According to RPBE ΔSCF on r2SCAN+rVV10 geometries, a surface Ru atom (bonded to O and 9 Ru, and to O of the adsorbate; 1.1 Å below the adsorbate-free surface's top heavy atom) beside intact adsorbed Si(nPr)(OMe)3 on Ru(0001), with a quarter layer of O in hcp hollows (2×2) (coverage 0.57 per nm²) (remark: its lab check passed, but had no case like this) has a Ru 3d5/2 core-level binding energy relative to E<sub>F</sub> (calibrated against one experimental peak) of 280.15 eV and a Ru 3d5/2 binding energy shift relative to the substrate peak of 0.15 eV.